Simulation summary

We ran HSE06 ΔSCF on r2SCAN+rVV10 geometries on a surface O atom (bonded to H and Hf, and to Al of the adsorbate; donating an H bond to O; level with the adsorbate-free surface's top heavy atom) beside reacted Al(NMe2)3 (turned into C6H19AlN3 (with H from the slab, on Hf and O)) on amorphous HfO$_{2}$ surface with OH at an areal density of 6.7 nm⁻² (coverage 0.84 per nm²) (remark: its lab check passed, but had no case like this; one small patch, and a learned potential made the glass; other products may be lower) and found that its O 1s core ionization energy (relative to the vacuum level of the surface with no adsorbate, calibrated using one experimental peak) is 536.43 eV and its O 1s binding energy shift relative to the substrate peak is 2.08 eV.